Simulation summary

According to DFT-PBEsol, ZnAl2P2I2 [No. 5] (remark: doubtful: it includes the strain energy of another functional's geometry) has an E_form of -0.35 eV/atom.
Experimentally, Rb2CO3 (P21/c) has a formation enthalpy of -1136 kJ/mol, or -1.9623 eV/atom (298 K). At the rSCAN level, Rb2CO3 [P63/mcm] shows an E_form of -1.83 eV/atom.